Simulation summary

compound & system & theory & remark & energy relative to the wurtzite phase [meV per formula unit] \\
\hline
Al$_{0.75}$Sc$_{0.25}$N:Ga (8.33 cat%), layered hexagonal structure with the layers fixed flat & fully relaxed, single Al$_{32}$Sc$_{12}$Ga$_{4}$N$_{48}$ SQS & PBEsol & not checked against measurements & 101.5 \\
rs-GaN with 50 cation% Er & fully relaxed, single Ga$_{24}$Er$_{24}$N$_{48}$ SQS & r²SCAN & the same calculation in r2SCAN+rVV10 missed its lab check & 271.0 \\
(Ca, Ta)-codoped AlN in the rocksalt structure (33.3% and 16.7% of cation sites, respectively) & fully relaxed, single Al$_{24}$Ca$_{16}$Ta$_{8}$N$_{48}$ SQS & PBEsol & the same calculation in r2SCAN+rVV10 missed its lab check & 12.5 \\
cubic zinc-blende GaN with 50% of the cations substituted by Sc & fully relaxed, single Ga$_{24}$Sc$_{24}$N$_{48}$ SQS & PBEsol & not checked against measurements & 92.6 \\
zinc blende Al0.75Sc0.25N with Hf on 12.5% of the cation sites and compensating vacancies on 4.17% of the cation sites & stress-free, one quasi-random Al28Sc12Hf6N48 cell & r2SCAN+rVV10 & not checked against measurements & 160.4 \\
layered hexagonal AlN (layers constrained to be planar) with 8.33% of all cations replaced by In, exclusively in alternate basal planes & variable-cell relaxation to zero stress, Al$_{44}$In$_{4}$N$_{48}$ supercell & PBEsol & not checked against measurements & 247.1 \\
(Zn, Nb)-codoped GaN in the rocksalt structure (16.7% and 8.33% of cation sites, respectively) & fully relaxed, single Ga$_{36}$Zn$_{8}$Nb$_{4}$N$_{48}$ SQS & LDA & the same calculation in r2SCAN+rVV10 missed its lab check & 670.3 \\
zinc-blende-type AlN alloyed with Zn and Ta at cation fractions of 33.3% and 16.7%, respectively & fully relaxed, single Al$_{24}$Zn$_{16}$Ta$_{8}$N$_{48}$ SQS & LDA & not checked against measurements & 46.1 \\
rock salt AlN with Zr on 6.25% of the cation sites and compensating vacancies on 2.08% of the cation sites & stress-free, one quasi-random Al44Zr3N48 cell & r²SCAN & the same calculation in r2SCAN+rVV10 missed its lab check & 290.6 \\
(Ca, Zr)-codoped GaN in the rocksalt structure (16.7% and 16.7% of cation sites, respectively) & fully relaxed, single Ga$_{32}$Ca$_{8}$Zr$_{8}$N$_{48}$ SQS & r2SCAN+rVV10 & this method missed its lab check & 367.3 \\
layered hexagonal (held flat) ZnO with Be on 16.7% of the cation sites & stress-free, one quasi-random Zn40Be8O48 cell & r²SCAN & not checked against measurements & 173.0 \\
cubic zinc-blende AlN with 33.3% of the cations substituted by Gd & fully relaxed, single Al$_{32}$Gd$_{16}$N$_{48}$ SQS & r²SCAN & not checked against measurements & 83.8 \\
zinc-blende-type GaN alloyed with Sr and Ti at cation fractions of 8.33% and 8.33%, respectively & fully relaxed, single Ga$_{40}$Sr$_{4}$Ti$_{4}$N$_{48}$ SQS & r2SCAN+rVV10 & not checked against measurements & 16.8 \\
beryllium- and oxygen-doped cubic rocksalt GaN (4.17% of cation sites and 4.17% of anion sites, respectively) & fully relaxed, single Ga$_{46}$Be$_{2}$N$_{46}$O$_{2}$ SQS & r²SCAN & the same calculation in r2SCAN+rVV10 missed its lab check & 913.0 \\
(Zn, Zr) co-doped layered hexagonal AlN with 8.33% Zn and 8.33% Zr on the cation sites, layers held flat & fully relaxed, single Al$_{40}$Zn$_{4}$Zr$_{4}$N$_{48}$ SQS & HSE06 on r2SCAN+rVV10 geometries & not checked against measurements & 185.0 \\
rs-AlN with 25 cation% Y & fully relaxed, single Al$_{36}$Y$_{12}$N$_{48}$ SQS & r2SCAN+rVV10 & this method missed its lab check & 379.2 \\